First-principles data

We ran DFT-PBEsol on Be at the In position in cubic indium sesquioxide (C2 In site, q = +3, off-center Be after relaxation) and found that its on-site IFC of Be (softest axis) is 10.4 eV/Å², its on-site force constant of Be along the intermediate principal axis is 14.6 eV/Å² and its largest eigenvalue of the on-site force-constant matrix of Be is 17.7 eV/Å².